DFT results

We ran HSE06 on a neutral aluminum vacancy defect (v_Al) (site 2 of 6) in monoclinic Al6N4PSb in Cm (24-atom host supercell) and found that its near-Fermi-level density of states (DOS, window half-width ≈ 0.4 eV) is 0.177 states/eV per atom.